Computed values

α-PdCl2(110), reaction Pd(DME)* + 2 Cl* → Pd vacancy + PdCl2(DME)(g) (DME = 1,2-dimethoxyethane) at a top Pd atom (originally bonded to 4 Cl), 1.55 nm² cell by HSE06-D3(BJ)//r2SCAN+rVV10 (remark: not checked against measurements; a state may be metastable) => desorption energy of the etching product 3.32 eV
monolayer SnGeSSe in the SnS structure (Ge, S above, Sn, Se below), in a form with the polar displacement along the diagonal, on its own relaxed lattice by DFT-r2SCAN (remark: not checked against measurements) => relative energy E_rel with the polar configuration as reference 112.88 meV per 4-atom cell
anatase (titania), Ni dopant on a Ti site, charge -2, spin 1, about D2d symmetry, nucleus: Ti with 6 O at 1.83 to 2.00 Å, 3.74 Å from the atom with the most spin, mean of 4 alike by DFT-HSE06 (remark: hardly checked against measurements for such a metal) => isotropic HFCC of titanium-47 -0.29 MHz, dipolar hyperfine constant T for ⁴⁷Ti (A∥ = a_iso + 2T) -0.18 MHz
Si_Se defect in a free-standing 1T-HfSe2 monolayer by rev-vdW-DF2 (remark: a lower bound, as the guest's own compounds aren't counted; not checked against measurements) => neutral dopant formation energy in Hf-rich conditions with diamond-structure Si as the dopant reference 2.19 eV, neutral dopant formation energy in Se-rich conditions with diamond-structure Si as the dopant reference 4.10 eV
β-Si3N4(0001) with 6.0 NH2 and 6.0 NH per nm², reaction N-H* + Ti(C5Me5)(OMe)3 → N-Ti(C5Me5)(OMe)2* + MeOH (first ligand exchange), 1.50 nm² cell by HSE06-D3(BJ)//r2SCAN+rVV10 => vacuum-aligned lowest empty level of the slab after reaction and purge of any gaseous product -0.97 eV
α-In2Se3-type In2S2Se QL, atomic order S-In-S-In-Se (bottom first), the polar form is the one with its fourfold metal below, in a form that is polar, but stacked as AbBaC, on its own relaxed lattice by DFT-PBEsol (remark: not checked against measurements) => ΔE relative to the polar phase 6.71 meV per 5-atom cell
aqueous-phase hydrolysis of the W-O linkage by H3O⁺ in the WO2(OH)-OWO2OH cluster representing WO3, 3 further explicit waters, etchant at 1 mol/L, hydrolysis by LC-ωPBE-D3(BJ)/SMD//B3LYP-D4 (remark: this method missed its lab check; the change with temperature is unreliable; the metal has fewer neighbors than in many solids, so may react far more easily than its film; the metal may hold too few waters; ωB97M-V's barriers on metals are below measured ones; forms with a further bridge, which can be much lower, were left out) => base-10 logarithm of the per-bond Eyring rate in s⁻¹ at 80 °C and an etchant concentration of 1 mol L⁻¹ 6.0, base-10 logarithm of the per-bond Eyring rate in s⁻¹ at 160 °C and an etchant concentration of 1 mol L⁻¹ 6.0
alpha-aluminium oxide (R-3c), In dopant on an Al site, net spin 1 μB at charge +1 and 0 μB at charge 0 by DD-r2SCAN + one-dimensional multiphonon theory with HSE06 coupling (remark: from an extrapolated curve; other routes probably dominate; such values missed their lab check badly, and real capture can be far faster) => σp(T = 300 K) for direct multiphonon capture of a hole at a defect of charge 0 4.7e-17 cm²
amorphous InGaO_x (In/Ga = 1/2), O atom (neighbours Ga at 1.86 Å (which has 3 O), Ga at 1.87 Å (4 O), Ga at 2.33 Å (5 O); 3.0 Å from the defect) at an O vacancy with one H 3.7 Å away (charge 0; as H on metal; the missing O was bonded to 3 Ga; the metals nearest to the vacant site are Ga at 1.7 Å, In at 2.2 Å, In at 2.3 Å, In at 3.0 Å and Ga at 3.4 Å) by LAK on r2SCAN geometries (remark: not checked against measurements; a learned potential made the glass; this form is never the stable one in HSE06) => ¹⁷O isotropic hyperfine coupling constant -20.8 MHz, ¹⁷O hyperfine coupling Axx (smallest-magnitude principal value) -13.3 MHz, intermediate-magnitude principal value of the ¹⁷O hyperfine tensor -13.6 MHz, ¹⁷O hyperfine coupling Azz (largest-magnitude principal value) -35.7 MHz
interstitial hydrogen in amorphous indium tin zinc oxide (In:Sn:Zn = 3:1:2) by HISS (remark: a learned potential made the glass; not checked against measurements; leaves out levels buried in the valence band; some of its traps are shallow in r2SCAN, and may ionise in a larger cell) => site standard deviation of the occupied KS defect level for hydroxyl plus two trapped electrons at charge -1 0.39 eV
single Sn adatom on bare CoSi2(111), ending in a Si-Co-Si trilayer by RPBE (remark: the same calculation in r2SCAN+rVV10 missed its lab check on metal adatoms) => ΔE_ads from the free atom (negative = exothermic) -3.865 eV
m-hafnium dioxide, Ti dopant on a Hf site paired with a Lu dopant on a Hf site, charge +1, spin 1, about C1 symmetry, nucleus: O with 3 Hf at 2.03 to 2.16 Å, 4.04 Å from the atom with the most spin by DFT-HSE06 => ¹⁷O A-tensor eigenvalue of smallest magnitude -0.29 MHz, intermediate-magnitude principal value of the ¹⁷O hyperfine tensor -0.99 MHz, ¹⁷O A-tensor eigenvalue of largest magnitude -18.5 MHz, core-polarisation term of the isotropic ¹⁷O HFCC 5.18 MHz
Si–Si cleavage step in silicon wet etching by aqueous HF2⁻ with NH4⁺ (cluster model SiH(OH)2-SiH3), 3 further explicit waters, etchant at 1 mol/L, its parts already together, associative path by ωB97M-V/SMD//B3LYP-D4 (remark: this method missed its lab check; the change with temperature is unreliable) => ΔG‡ at 80 °C (maximum rise in G from the reactants or any prior minimum) 69.2 kJ/mol, common logarithm of the transition-state theory (TST) rate per bond per second with 1 molar pre-associated etchant at 80 °C 2.6
Cl-terminated Ge(111) (one Cl per surface Ge atom), etch step (*Ge)3GeCl + F(g) → (*Ge)2GeClF + *Ge• (F• breaking the Ge-Ge back bond), 1.25 nm² cell by r2SCAN+rVV10 => newly formed Ge–F bond distance in the product state 1.78 Å
bare InP(110), etch step ClF3(g) → ClF2 (on 2 In) + F (on 1 P) (ClF3 breaking its Cl-F bond), 1.47 nm² cell by RPBE//r2SCAN+rVV10 (remark: not checked against measurements) => product energy with respect to the separated reactants -3.81 eV
heavily Pb-doped ZnO (P6₃mc) at a doping level of 5.9×10²⁰ cm⁻³ (1.39% of Zn replaced), periodic array of neutral dopants, at the undoped r2SCAN lattice, no spin-orbit coupling by TASK on r2SCAN geometries (remark: not checked against measurements) => doping-induced shift of the lowest level of the split conduction band edge -1.581 eV, spectral weight of the lowest level of the split conduction band edge 16 %, doping-induced energy shift of the second level from the bottom of the split CB edge manifold 0.209 eV, CB-edge spectral weight in the 2nd-lowest split level 83 %
N DB (backed by 2 Si) near the Si(110)/nitrided SiO2 interface, 0.3 Å into the amorphous SiO2 from interface 2, total charge 0, reaction: N-H + H′2 → N-H′ + HH′ by DFT-r2SCAN (remark: one path at one site in one model; the same calculation in HSE06 missed its lab check) => initial-state energy relative to the isolated neutral passivated site and gas-phase H2 0.29 eV, energy of the activated complex (ref. charge-neutral passivated site alone and free H2) 3.53 eV, final-state energy relative to the isolated neutral passivated site and gas-phase H2 0.29 eV
tungstic oxide (WO3) (P21/c), Pd dopant on a W site by r2SCAN with HSE06 band edges (remark: a further charge may be stable) => q_min (lowest stable charge state) -3 e
the gas-phase abstraction Cu(dmap)2 + CH3 → Cu(CH3N(CH3)CHCH(CH3)O)(dmap) + CH4, dmap: 1-dimethylamino-2-propoxide by ωB97X-D3(BJ) => q_Hirshfeld(Cu) in product 1 0.47 e, C-H bond length in the second product (bond formed by the reaction) 1.10 Å, second-product Mayer bond order for the newly created C–H bond 1.00, charge on the carbon centre in the second product by Hirshfeld partitioning -0.17 e
conversion of adsorbed CH3CH(CH3)OH to adsorbed CH3CH(CH2)OH plus adsorbed hydrogen on Rh(111) covered beforehand by 1.3 hfac per nm², 1.57 nm² cell, hfac: hexafluoroacetylacetonate by rev-vdW-DF2 (remark: this method missed its lab check on clean surfaces' barriers; any barrier to entering the layer is left out) => apparent activation barrier, referenced to the gas-phase reactant -0.75 eV
atomic N adsorbed on GaN(10-10), with one NH2 on each top Ga and one H on each top N, coverage 1.01 per nm² by r2SCAN+rVV10 (remark: not checked against measurements; at best metastable, as a reacted form is lower in r2SCAN+rVV10) => electronic adsorption energy ΔE_ads, exothermic negative -1.26 eV, adsorption energy using one-half the total energy of free N2 as the zero 3.54 eV
monoclinic zirconium oxide (P21/c), missing O atom paired with a Si dopant on a Zr site, charge 0, on the O site with 3 Zr at 2.05 to 2.16 Å, atom: Zr with 6 O at 2.02 to 2.18 Å, 2.2 Å from the defect by DFT-r2SCAN => ground-state partial charge on zirconium from Bader analysis 2.61 e, shift in the QTAIM atomic charge of Zr from its value in the defect-free crystal -0.05 e
dissociation of adsorbed CH3C(CH2)NCHCH into adsorbed CH2C(CH2)NCHCH and H on Ni/Si-terminated NiSi(010) (b < a < c setting) by rev-vdW-DF2 => C–H distance in the transition state, breaking bond 1.64 Å, ν‡ (magnitude of the imaginary frequency, fixed slab) 736 cm^-1, q_ads(TS), net Bader charge -1.91 e, ZPE(TS) − ZPE(reactant state) -0.17 eV
crystalline InGaZnO4 (R3m) containing 7.7×10²⁰ cm⁻³ of substitutional W on 6.25% of the Ga positions, crystal with Ga and Zn in separate layers, periodic array of neutral dopants, at the undoped r2SCAN lattice, site symmetry 3m, no spin-orbit coupling by DFT-r2SCAN (remark: not checked against measurements; another form is close in energy, and other methods may prefer it) => mean energy of the second-lowest majority-spin W d level in the conduction band above the valence band edge 3.67 eV, onset of the second-lowest majority-spin W d-derived conduction-band level above the VBM 3.64 eV, top of the second-lowest spin-majority W d sub-band lying in the conduction band relative to the valence band maximum 3.72 eV, filling of the second-lowest majority-spin W d level in the conduction band 0.0 %, W site projection of the second-lowest spin-majority W d-derived conduction-band state 60 %